Calculated properties

Formula & Case & Functional & Remark & Standard Gibbs energy change at 25 °C [kJ/mol] \\
\hline
aqueous conversion of [Pb(C4H4O6)(H2O)] (distorted seesaw, singlet, ligand bound by 1 alcohol OH and 2 carboxyl O, protonated at alcohol O and coordinated alcohol O) to [Pb(C4H4O6)(H2O)3] (square pyramidal, singlet, ligand bound by 2 carboxyl O, protonated at alcohol O ×2) & balanced by liquid water; ligand, in any protonation state: L-tartrate & PBE0-D3(BJ)/SMD//B3LYP-D4 with no outer waters & not checked against measurements & 15.5 \\
aqueous conversion of [La(H3SiO4)(H2O)7]²⁺ (square antiprismatic, singlet, ligand bound by 1 O, protonated at O ×3) to [La(H3SiO4)(H2O)8]²⁺ (capped square antiprismatic, singlet, ligand bound by 1 O, protonated at O ×3) & balanced by liquid water; ligand, in any protonation state: silicate & LC-ωPBE-D3(BJ)/SMD//B3LYP-D4 with no outer waters & not checked against measurements & 15.0 \\
aqueous conversion of [Ga(CHN4)(H2O)5]²⁺ (octahedral, singlet, ligand bound by 1 ring N) to [Ga(CH2N4)(OH)(H2O)4]²⁺ (octahedral, singlet, ligand bound by 1 ring N, protonated at ring N) & balanced by liquid water; ligand, in any protonation state: tetrazolate & LC-ωPBE-D3(BJ)/SMD//B3LYP-D4 with no outer waters & not checked against measurements & -3.3 \\
aqueous conversion of [Sb(C3H2O4)(OH)2(H2O)]⁻ (seesaw, singlet, ligand bound by 1 carboxyl O) to [Sb(C3H2O4)(OH)2]⁻ (seesaw, singlet, ligand bound by 2 carboxyl O) & balanced by liquid water; ligand, in any protonation state: malonate & ωB97M-V/SMD//B3LYP-D4 with 12 explicit outer waters and a learned potential's vibrations & not checked against measurements; unsure by about 10 kJ/mol & 8.0 \\